DFT results

compound  space group  theory  remark  formation enthalpy [eV/atom]
TiGeSi  No. 15  PET-OMat-S (machine-learned potential)  -  -0.47
TiSiO₄  No. 150  DFT-r2SCAN  -  -3.12
InGaAlP3  P3m1  PW91  -  -0.42
In₇Li  No. 187  DFT (LDA)  -  -0.05
B2 WTa  -  DFT-PBEsol  doubtful: it includes the strain energy of another functional's geometry  -0.09
PtCuSr  No. 74  DFT-PBE  -  -0.49
NbVCN  No. 156  DFT-r2SCAN  -  -0.88
Cu₂YKO₄  No. 38  DFT-PBE  doubtful: it includes the strain energy of another functional's geometry  -1.46